First-principles data

| crystal | space group | system | functional | remark | result |
|---|---|---|---|---|---|
| Li3TlTe3 | Pm-3m | Hg_Tl, 1 in 4 | r²SCAN | - | a-axis lattice constant 5.966 angstrom; mean distance between the dopant and its 6 nearest neighbours 2.925 angstrom; atomic volume change ΔΩ/Ω_0 -1.577 % |
| ordered In0.5Al0.5P0.5Sb0.5 | R3m | - | PBEsol | - | a-axis lattice constant 4.213 angstrom; cell length c 21.08 angstrom |
| IrPt3GeSi3 | Pm | Ga_Pt (next to 1 Ge, 2 Ir, 2 Pt and 5 Si), 16.7% Ga | PBE | - | a-axis lattice constant 5.650 angstrom; cell length b 3.688 angstrom; cell length c 6.026 angstrom; mean distance between the dopant and its 10 nearest neighbours 2.727 angstrom; atomic volume change ΔΩ/Ω_0 1.566 % |
| Na4MnFeCl8 | P2/m | Pb substituting for Na (7-fold site), 25% Pb | PBEsol | - | a-axis lattice constant 7.119 angstrom; cell length b 3.639 angstrom; cell length c 12.13 angstrom; mean distance between the dopant and its 7 nearest neighbours 3.118 angstrom; atomic volume change ΔΩ/Ω_0 3.796 % |
| SrPbCl4 | - | (11-20) film, about 8 Å thick ({110} on the underlying cubic axes) | PBE | - | a-axis lattice constant 8.620 angstrom; cell length b 8.646 angstrom; nearest-neighbor distance averaged over all atoms 2.961 angstrom; geometric thickness (center to center of the outermost atoms) 5.004 angstrom |
| beta-GaAlO3 | - | Pb_Ga, 25% Pb | PBE | - | a-axis lattice constant 12.39 angstrom; cell length b 3.056 angstrom; cell length c 6.000 angstrom; mean distance between the dopant and its 4 nearest neighbours 2.147 angstrom; atomic volume change ΔΩ/Ω_0 7.492 % |
| MgInAlO4 | R3m | Na substituting for Mg, 1 in 4 | PBEsol | - | a-axis lattice constant 3.296 angstrom; cell length c 25.57 angstrom; mean distance between the dopant and its 4 nearest neighbours 2.146 angstrom; atomic volume change ΔΩ/Ω_0 2.242 % |
| InAlTe2 | - | sheet | PBE | - | a-axis lattice constant 4.236 angstrom; nearest-neighbor distance averaged over all atoms 2.737 angstrom; geometric thickness (center to center of the outermost atoms) 5.367 angstrom; mean nearest-neighbour (NN) distance of indium for a coordination number of 4 2.807 angstrom |
| wurtzite aluminum arsenide | - | - | r²SCAN | - | a-axis lattice constant 4.006 angstrom; cell length c 6.583 angstrom |
| beta-germanium nitride | P63/m | C_N (site 1 of 2), 1 in 16 | PBE | - | a-axis lattice constant 8.137 angstrom; cell length c 3.127 angstrom; mean distance between the dopant and its 3 nearest neighbours 1.905 angstrom; atomic volume change ΔΩ/Ω_0 1.104 % |
| RbBH4 | - | (001) film, about 10 Å thick (on the ordered crystal's own axes) | PBE | - | a-axis lattice constant 4.974 angstrom; geometric thickness (center to center of the outermost atoms) 8.467 angstrom |
| NiPdSi | F-43m | - | PBE | - | a-axis lattice constant 5.539 angstrom; calculated density 7.550 g/cm^3; nearest-neighbor distance averaged over all atoms 2.399 angstrom; minimum interatomic distance 2.399 angstrom |
| rutile-type silica | - | N_O, 6.25% N | LDA | - | a-axis lattice constant 4.173 angstrom; cell length c 2.682 angstrom; mean distance between the dopant and its 3 nearest neighbours 1.790 angstrom; atomic volume change ΔΩ/Ω_0 0.858 % |
| SrInSn | P63/mmc | Hg_In, 8.33% Hg | r²SCAN | doubtful: differences from other cells or methods may come from unequal k-meshes, smearings or other settings | a-axis lattice constant 4.810 angstrom; cell length c 18.88 angstrom; mean distance between the dopant and its 7 nearest neighbours 3.138 angstrom; atomic volume change ΔΩ/Ω_0 -0.463 % |
| Sr6GaN5 | P63/mcm | O_N (3-fold site), 1 in 10 | r²SCAN | - | a-axis lattice constant 6.655 angstrom; cell length c 13.04 angstrom; average distance from the dopant atom to the nearest neighboring atom 1.936 angstrom; atomic volume change ΔΩ/Ω_0 0.013 % |
| ordered Sn0.75Ge0.25O2 | Immm | - | PBEsol | - | a-axis lattice constant 6.270 angstrom; cell length b 6.630 angstrom; cell length c 6.646 angstrom |